First-principles data

We ran r²SCAN+U on LaCeAl₂O₆ (R32, no. 155) and found that its mass density is 6.58 g/cm^3 and its formation energy ΔE_cp relative to the most competing phases is 0 meV/atom. We ran hybrid DFT (HSE06) on CsRbAl₂Te₄ (C2/c, no. 15) and found that its theoretical energy gap is 2.86 eV. When Ti₁₂Pt₂C₆N₅ (R-3m, no. 166) is calculated with DFT (r2SCAN) (remark: with spin-orbit coupling), the formation energy ΔE_cp relative to the most competing phases is 41 meV/atom. When the Y₃Pd₅(001) surface (Cmcm, no. 63) is calculated with DFT (r2SCAN), the E_surf is 1.25 J m-2. When LiNiAl2 (P63/mmc) is calculated with DFT (r2SCAN), the volume is 13.8 Å³ per atom. When Sr2BiInO6 (P21/c) is calculated with r²SCAN+rVV10, the formation enthalpy is -2.23 eV per atom. When MnGe₇V₈O₃₂ (Fmm2, no. 42) is calculated with r²SCAN+U, the magnetic moment is 0.00 Bohr magnetons per atom. We ran G0W0@r²SCAN on AlF₄ (I4₁/amd, no. 141) and found that its theoretical direct–fundamental quasiparticle gap difference (G₀W₀, electron–hole interaction neglected) is 0.02 eV. When InAlO₃ (R3c, no. 161) is calculated with derived from a search for surface states (r²SCAN), the semi-local surface gap normalised to the bulk value, E_g,surf/E_g,bulk is 77 %. When stannite Cu₂ZnSiTe₄ is calculated with DFT (PBEsol), the theoretical smallest direct band-gap energy E_g,dir is 0.27 eV. In experiments on it, the band gap is 1.47 eV (stannite, 300 K, direct). When KTh₂O₂Te₂Cl (P4/nmm, no. 129) is calculated with r²SCAN+rVV10, the magnetic moment is 0.00 Bohr magnetons per atom. When MnIr₄ (I4/m, no. 87) is calculated with DFT (r2SCAN), the volume is 14.0 Å³ per atom. When NaLiAl₂O₄ (P2/m, no. 10) is calculated with DFT (r2SCAN), the formation enthalpy is -2.85 eV per atom. We ran DFT (r2SCAN) on the Dy₁₀TiSi₉O₃₄(31-2) surface (Cm, no. 8) (remark: may be polar) and found that its E_surf is 1.39 J m-2. When MnVW4Se12 (P-6) is calculated with r²SCAN+rVV10, the largest atom-resolved magnetic moment is 2.51 μB and the spontaneous magnetization is 0.00 T. When the Li₇Ta₁₁N₁₆(010) surface (P2/m, no. 10) (slab: large) is calculated with DFT (r2SCAN), the r²SCAN adsorption energy of H is -1.39 eV. When Zn₄O(BO₃)₂ (F4₁32, no. 210) is calculated with hybrid DFT (HSE06), the theoretical smallest direct band-gap energy E_g,dir is 3.81 eV. We ran DFT (r2SCAN) on Zn2AuAlS4 (C2) and found that its magnetic moment is 0.00 Bohr magnetons per atom. We ran r²SCAN+D4 on W4SbAs2Se8 (P-1) and found that its mass density is 7.82 g/cm^3 and its formation energy ΔE_cp relative to the most competing phases is 18 meV/atom. We ran a search for hops corrected in HSE06 (with a learned potential, which alone relaxed some or all structures) on double perovskite Ba₂ScNbO₆ (ion: H, by: interstitial, directions: 3) and found that its HSE06 3D percolation barrier for interstitial H migration is 0.48 eV. When Ca₅Ge₂Se₂S₅ (P2₁/m, no. 11) is calculated with DFT (r2SCAN), the formation enthalpy is -1.79 eV per atom. When Ba₃Tb₆O₁₁(O₂) (P2₁/m, no. 11) (treated as non-magnetic) is calculated with DFT (r2SCAN) (remark: 4f levels left out), the theoretical smallest direct band-gap energy E_g,dir is 3.41 eV. When Pb₇SnTe₈ (Fm-3m, no. 225) is calculated with r²SCAN+rVV10, the shear modulus of elasticity is 28 GPa and the Young's modulus E is 70 GPa. We ran hybrid DFT (HSE06) on Na₂SnGeP₂ (Pmn2₁, no. 31) and found that its theoretical energy gap is 1.00 eV.